Calculated properties

Formula, Space group, Case, Functional, Calculated energy band gap [eV], lab value
Ti2AgAl3, P2/m, -, rev-vdW-DF2, 0.0, -
orthorhombic Ca1 O6 Pb2 Pt1, #65, +3% [100] uniaxial strain, LAK, 0.0, -
orthorhombic Ag2 Cu6 Ge1, #44, -, hybrid DFT (HSE06), 0.0, -
Ru2CuAl3, P4/mmm, -, rMS-RPBEl, 0.0, -
trigonal Al2 Ga2 N3 P1, #156, +2.4% [1-100] uniaxial strain, HISS, 0.0, -
hexagonal O1 Ti1, #189, +3% equibiaxial strain in (0001), DFT (r2SCAN), 0.0, -
A-type La2O3, -, +3% [11-20] uniaxial strain, hybrid DFT (HSE06), 5.2, unstrained La2O3 (P-3m1): band gap = 6.0 eV (approximate)
CuGeSbTe, R3m, on the lattice of CuGeAsTe, r2SCAN+D3(BJ)-ATM, 0.0, -
bct Si, #139, at 6 GPa, SCC-DFTB (tight binding), 1.8, "Si (diamond structure, Fd-3m) at ambient pressure: band gap = 1.11 eV"
LT-TiPtGe, -, at 6 GPa, GW (G0W0@HSE06), 1.5, -
hexagonal ordered Cs0.5Na0.5LaO2, #187, -, LDA (VWN), 3.1, -
monoclinic As2 In2 K1 O1 Rb1, #8, strained +0.75% in shear between [010] and [100], WC, 0.7, -